DFT results

formula  system  theory  remark  electronic free energy relative to AbC AcB stacking with 3×10¹³ electrons per cm² [meV per unit cell]
an antiparallel bilayer of PtSe2 midway between AbC AcB and AbC BaC stacking  sites lettered from the bottom, anions in capitals, doped by two symmetric gates, carriers at 300 K, atoms held fixed  r2SCAN+rVV10  not checked against measurements  24.43
stack of two oppositely oriented HfS₂ monolayers halfway between the AbC AcB and AbC BaC arrangements  sites lettered from the bottom, anions in capitals, doped by two symmetric gates, carriers at 300 K, atoms held fixed  r2SCAN+rVV10  not checked against measurements  11.56